DFT results

Ba₂NiSb₂ (C2/m) was studied in r2SCAN+rVV10, where its electrons per atom (filled shells, Ba 5p) equals 6.0, its band centre from the Fermi level (filled shells, Ba 5p) equals -13.57 eV, its electrons per atom (filled shells, Ni 3d) equals 9.0, its band centre from the Fermi level (filled shells, Ni 3d) equals -1.20 eV, its electrons per atom (filled shells, Sb 5s) equals 1.8 and its band centre from the Fermi level (filled shells, Sb 5s) equals -8.80 eV.
Within DFT (r2SCAN), AuTi₅Zn₄ (Pmmm) is found to have an electrons per atom (filled shells, Ti 3d) of 3.1, a band centre from the Fermi level (filled shells, Ti 3d) of -1.41 eV, an electrons per atom (filled shells, Au 5d) of 9.5, a band centre from the Fermi level (filled shells, Au 5d) of -5.38 eV, an electrons per atom (filled shells, Zn 3d) of 9.9 and a band centre from the Fermi level (filled shells, Zn 3d) of -7.22 eV.
Within DFT (r2SCAN), AgAl₂Co (P4/mmm) is found to have an energy of formation of -0.3 eV per atom.
In₄Pd₅Sr₂ (Fmmm) was studied in DFT (r2SCAN), where its bulk modulus equals 77 GPa.
BaBi₂O₆Sr (P2₁) was studied in DFT (r2SCAN), where its elastic constant (C44) equals 54.2 GPa, its elastic constant (C55) equals 46.3 GPa, its elastic constant (C66) equals 62.4 GPa, its elastic constant (C15) equals -1.6 GPa, its elastic constant (C25) equals -5.2 GPa and its elastic constant (C35) equals 7.8 GPa.
Within DFT (r2SCAN), FeNiRuTa (Pmmm) is found to have a net moment of 0.7 μB per atom.
K2AcNpSe4 (P2/m) was studied in r2SCAN+rVV10, where its volume equals 32 Å³ per atom.
Ag₂CuSbTe₄ (I-42m) was studied in r2SCAN+rVV10, where its mean Bader basin volume (Ag) equals 24.7 Å³, its mean Bader basin volume (Cu) equals 17.0 Å³, its mean Bader basin volume (Sb) equals 30.4 Å³ and its mean Bader basin volume (Te) equals 37.2 Å³.
Within r2SCAN + spin-orbit coupling, Br₁₁Na (P-1) is found to have a valence spin splitting of 0.00 meV, a valence spin splitting coefficient α of 0.00 eV Å, a conduction spin splitting of 0.00 meV and a conduction spin splitting coefficient α of 0.00 eV Å.
Within DFT (r2SCAN), YCoSi3 (Cmmm) is found to have a plasma frequency of 3.74 eV, a rms Fermi velocity of 4.11 ×10⁵ m/s, a resistivity times mean free path of 15.9 ×10⁻¹⁶ Ω m², a lowest plasma frequency of 2.77 eV, a highest plasma frequency of 4.30 eV and a resistivity times mean free path along best axis of 12.2 ×10⁻¹⁶ Ω m².
Cl₂CsN₂O₆ (P-1) was studied in DFT (r2SCAN), where its field gradient Vzz (Cs) equals 5.24 ×10²¹ V/m², its field gradient's asymmetry (Cs) equals 0.89, its quadrupole coupling size (Cs) equals 0.435 MHz, its highest NQR line (Cs) equals 0.085 MHz, its field gradient Vzz (N) equals -0.30 ×10²¹ V/m² and its field gradient's asymmetry (N) equals 0.83.
praseodymium pentaphosphide (P2₁/m) was studied in DFT (r2SCAN), where its elastic constant (C46) equals -8.0 GPa.
Se₄Y₆Zn (Cmcm) was studied in r2SCAN+rVV10, where its mean Bader basin volume (Y) equals 18.6 Å³, its mean Bader basin volume (Zn) equals 38.7 Å³ and its mean Bader basin volume (Se) equals 30.9 Å³.
Within DFT (r2SCAN), As₃La₂Ni₄Zn (P-4m2) is found to have a bulk modulus of 123 GPa.
Within r2SCAN+rVV10, Tl2Ag2Se3S (C2) is found to have a states at the Fermi level per eV per atom of its element (Tl 6s) of 0.00, a states at the Fermi level per eV per atom of its element (Tl 6p) of 0.00, a states at the Fermi level per eV per atom of its element (Ag 4d) of 0.005, a states at the Fermi level per eV per atom of its element (Se 4p) of 0.009 and a states at the Fermi level per eV per atom of its element (S 3p) of 0.007.
Within DFT (r2SCAN), KS₃ScZn (Cmcm) is found to have a mean Bader charge (K) of 0.85 e, a mean Bader charge (Zn) of 0.86 e, a mean Bader charge (Sc) of 1.89 e and a mean Bader charge (S) of -1.20 e.
Within DFT (r2SCAN), B₆CdO₁₈Sr₆Zr (R-3) is found to have a mean electron mass of 1.50 electron masses.
Within r2SCAN+rVV10 shifted to the HSE06 gap, Cs₃KO₅Sb₂ (Cm) is found to have a refractive index at long wavelengths of 1.83, an electronic permittivity of 3.34, a refractive index at 589 nm of 1.88, a birefringence at long wavelengths of 0.059, a birefringence at 589 nm of 0.071 and a Abbe number of 21.
NaTlSiF6 (P312) was studied in r2SCAN shifted to the HSE06 gap + spin-orbit coupling, where its onset of direct absorption at 1 per μm equals 6.50 eV, its computed onset above band gap equals 0.12 eV, its onset of direct absorption at 10 per μm equals 6.52 eV, its direct absorption at 589 nm equals 0.00 per μm and its efficiency of an ideal solar cell 0.5 μm thick by direct absorption equals 0.0 %.
2Ha-tantalum(IV) selenide was studied in r2SCAN+rVV10, where its bulk modulus equals 46 GPa. Measurements on TaSe2 (phase not stated) find a bulk modulus of 44 GPa.
AcCrO4 (I41/amd) was studied in r2SCAN+U, where its mean electron mass equals 3.30 electron masses.
MgZn (Cmcm) was studied in DFT (r2SCAN), where its elastic constant (C11) equals 76.1 GPa, its elastic constant (C12) equals 30.9 GPa, its elastic constant (C13) equals 33.7 GPa, its elastic constant (C22) equals 133 GPa, its elastic constant (C23) equals 31.6 GPa and its elastic constant (C33) equals 132 GPa.
Within DFT (r2SCAN), Hf₄Ir₃V (I4/mmm) is found to have a mean interband ε2 from 800 to 2500 nm of 40.
tetragonal strontium titanium oxide (I4/mcm) was studied in DFT (r2SCAN), where its quadrupole coupling size (Ti) equals 0.618 MHz and its highest NQR line (Ti) equals 0.132 MHz.
Within DFT (r2SCAN), Ca2Pt5Cu2In (P4/mbm) is found to have an interband ε2 (0.5 eV) of 90, an interband ε2 (0.75 eV) of 58, an interband ε2 (1 eV) of 31, an interband ε2 (1.25 eV) of 27, an interband ε2 (1.5 eV) of 25 and an interband ε2 (2 eV) of 19.
freieslebenite AgPbS₃Sb was studied in DFT (r2SCAN), where its mean Bader charge (Ag) equals 0.45 e, its mean Bader charge (Pb) equals 1.10 e, its mean Bader charge (Sb) equals 1.21 e and its mean Bader charge (S) equals -0.92 e.
ScSbSe (P4/nmm) was studied in DFT (r2SCAN), where its colour CIELAB (L*) equals 70, its colour CIELAB (a*) equals -4, its colour CIELAB (b*) equals 6 and its colour CIELAB (C*) equals 7.
B₂CNPd₂Y₂ (P4mm) was studied in DFT (r2SCAN), where its energy of formation equals -0.9 eV per atom.
Within DFT (r2SCAN), Al₃MnTa₂ (R-3m) is found to have a quadrupole coupling size (Mn) of 2.52 MHz, a highest NQR line (Mn) of 0.671 MHz, a field gradient Vzz (Al) of -1.74 ×10²¹ V/m², a field gradient's asymmetry (Al) of 0.08, a quadrupole coupling size (Al) of 6.16 MHz and a highest NQR line (Al) of 1.84 MHz.
Ca₂In₈Ir (P4/mmm) was studied in DFT (r2SCAN), where its shear modulus equals 32.6 GPa, its Young's modulus equals 82.1 GPa, its Poisson ratio equals 0.26, its density equals 7.44 g/cm³, its hydrostatic bulk modulus equals 56.7 GPa and its universal anisotropy index equals 0.09.
Within r2SCAN+rVV10, Ba₃Pd₂Sb₄ (C2/m) is found to have a nearest neighbours (Pd–Sb) of 2.59 Å, a nearest neighbours (Ba–Pd) of 3.44 Å and a nearest neighbours (Ba–Sb) of 3.53 Å.
CaSnSr (Pnma) was studied in DFT (r2SCAN), where its bulk modulus equals 32 GPa.